DFT results

MgZnO2 (P3m1) by PBEsol+D3(BJ) (remark: doubtful: it includes the strain energy of another functional's geometry) -> total-energy difference E − E_Pna21 1.84 meV/atom
lanthanum iron oxide La₃FeO₆ (Cmc2₁) by WC -> maximum local spin moment 3.698 μB
RbIn2TiCl6 (R3), +1.5% biaxial strain in the (0001) plane by WC -> near-Fermi-level density of states (DOS, window half-width ≈ 0.2 eV) 0.693 states/eV per atom, spin polarization P close to the Fermi level 100 %, maximum local spin moment 0.773 μB
hafnium niobium carbide Hf₄NbC₅ (I4/m) by OFR2 (remark: doubtful: it includes the strain energy of another functional's geometry) -> ΔEf -1.08 eV per atom
CF₅NS₂ (P1̄) by GLLB-SC (remark: doubtful) -> directionally averaged hole effective mass (harmonic mean) 7.578 m0
COSe (R3m), +4.5% (101̄0) biaxial strain, out-of-plane dimension fixed by SevenNet-l3i5+D3(BJ) (machine-learned potential) -> lowest optical phonon frequency at Γ (imaginary shown as negative) 41.02 1/cm
intermetallic Rh₃Ni (R3̄m) by TM -> net magnetization 0.21 μB/atom
SrMoPO₂ (P4/mmm), pressure: 4 GPa by r2SCAN -> near-Fermi-level density of states (DOS, window half-width ≈ 0.2 eV) 0.296 states/eV per atom